Simulation summary

Q: What does RPBE//rev-vdW-DF2 give for cyclo[CH2CH2CH2CH2CH] adsorbed on Al/Ni-terminated NiAl(110) (remark: the same calculation in rev-vdW-DF2 missed its lab check)?
A: The E_f (vs. CH4(g), H2(g)) is 5.57 eV.

Task: estimate the optB88-vdW//rev-vdW-DF2 result for AlH(CH3)2I(ads) on Al3Ta(110) with Al termination (remark: the same calculation in rev-vdW-DF2 missed its lab check).
Answer: formation energy taking Al(s), CH4(g), HI(g) and H2(g) as the reference states -1.64 eV

Task: estimate the DD-PBE0 result for O interstitial in amorphous In-Ga-Zn-O (In:Ga:Zn = 2:1:1) (at a site where it rests at charge 0 as a peroxide ion, with O bonded to Ga at 2.05 Å, In at 2.49 Å, In at 2.60 Å, and O bonded to In at 2.15 Å, In at 2.21 Å, Fermi level at the conduction band minimum, against ½O2) (remark: a learned potential made the glass; not checked against measurements, and a related check on crystals missed; one site in one model).
Answer: formation energy at charge -2 -1.44 eV

Task: estimate the r²SCAN+rVV10//rev-vdW-DF2 result for CH2C adsorbed on Si-terminated TiSi(210) (axes b < c < a) (remark: the same calculation in rev-vdW-DF2 missed its lab check).
Answer: E_f (vs. CH4(g), H2(g)) 2.52 eV

Task: estimate the HSE06 (relaxed in HSE06) result for amorphous indium zinc oxide (2:1 In:Zn) with one O replaced by F (at an O site originally bonded to In at 2.04 Å, In at 2.05 Å, In at 2.11 Å, Fermi level at the conduction band minimum, against ½F2 and ½O2) (remark: a learned potential made the glass; not checked against measurements; one site in one model; the ion has left its site, so it's more like an interstitial near a neutral vacancy).
Answer: formation energy at charge -1 0.48 eV

Q: What does r2SCAN meta-GGA give for H interstitial near the amorphous HfO2/amorphous In3GaZn2O8 interface (6.3 Å into the amorphous In3GaZn2O8 from interface 1, bonded to 1 O at charge +1, bonded to 2 In at charge -1, Fermi level at the VBM of amorphous In3GaZn2O8, against H2 molecules) (remark: one site in one model; not checked against measurements)?
A: The formation energy of the defect with charge q = +1 is -1.80 eV and the formation energy of the defect with charge q = 0 is 2.07 eV.

Q: What does r²SCAN+rVV10//rev-vdW-DF2 give for the CCHCHC adsorbate on (021)-oriented C49 TiSi2 terminated by its Si plane (lattice constants a < c < b) (remark: the same calculation in rev-vdW-DF2 missed its lab check)?
A: The E_f (vs. CH4(g), H2(g)) is 5.29 eV.

Task: estimate the optB88-vdW//rev-vdW-DF2 result for cyclo[CCH2CH(O)CHCHCH]* on Mo(110) (remark: the same calculation in rev-vdW-DF2 missed its lab check).
Answer: reaction energy to form it from the gases H2O, CH4 and H2 3.91 eV

Q: What does rev-vdW-DF2 give for CF2 on Cu(111) (remark: this method missed its lab check)?
A: The reaction energy to form it from the gases HF, CH4 and H2 is 3.19 eV.

Q: What does r²SCAN+rVV10//rev-vdW-DF2 give for CH on the Al/Sc-terminated (111) surface of Al3Sc at an initial N coverage of 14.6 atoms nm⁻² (1.16 nm² cell) (remark: the same calculation in rev-vdW-DF2 missed its lab check on clean surfaces; the surface itself rearranges; the layer rearranges into a lower form than its reference; the layer has a lower arrangement that the search missed; may include a further rebuilding of the surface)?
A: The E_f (vs. CH4(g), H2(g)) is 0.78 eV and the shift in adsorption energy vs. the clean surface (positive if weaker) is -0.54 eV.

Q: What does HISS give for an O vacancy holding two H in amorphous InGaZnO4 (mean over sites, Fermi level at the conduction band minimum, against ½O2 and ½H2) (remark: a learned potential made the glass; not checked against measurements)?
A: The formation energy at charge +2 is 3.61 eV.

Task: estimate the RPBE//rev-vdW-DF2 result for OH/γ-TiAl(110) (Al-terminated) (remark: the same calculation in rev-vdW-DF2 missed its lab check).
Answer: E_f (vs. H2O(g), H2(g)) -0.87 eV

Task: estimate the HISS result for a self-trapped-hole peroxide center with net charge +2 in amorphous In-Ga mixed oxide ([In]:[Ga] = 3:1) (on atoms within a few Å of an O site at the top of the valence band, originally bonded to Ga at 1.82 Å, In at 2.06 Å, In at 2.10 Å, Fermi level at the conduction band minimum, against the perfect film) (remark: a learned potential made the glass; not checked against measurements, and a related check on crystals missed; one site in one model).
Answer: formation energy at charge +2 2.87 eV

Q: What does HISS give for amorphous indium gallium oxide (1:5 In:Ga) with one O replaced by N (at an O site originally bonded to Ga at 1.87 Å, Ga at 1.91 Å, Ga at 1.92 Å, Fermi level at the conduction band minimum, against ½N2 and ½O2) (remark: a learned potential made the glass; not checked against measurements, and a related check on crystals missed; a single hole may be bound too weakly; one site in one model)?
A: The formation energy at charge 0 is 4.29 eV.

Task: estimate the RPBE//rev-vdW-DF2 result for cyclo[C(CH2CH3)CH2CH2CH2CH2]* on Rh(111) (remark: the same calculation in rev-vdW-DF2 missed its lab check).
Answer: E_f (vs. CH4(g), H2(g)) 7.04 eV

Task: estimate the rev-vdW-DF2 result for adsorbed atomic H on Si-terminated tetragonal-phase MoSi2(112) precovered with 9.7 × 10¹⁴ Si atoms/cm² (1.24 nm² cell) (remark: this method missed its lab check on clean surfaces; the surface itself rearranges; the layer has a lower arrangement that the search missed).
Answer: formation energy referenced to gas-phase H2 -0.49 eV and shift in adsorption energy vs. the clean surface (positive if weaker) 0.03 eV